Computed values

TlCaSbI4Br2 (C2); r2SCAN; average nearest-neighbor distance at the 2-coordinate I site 3.089 Å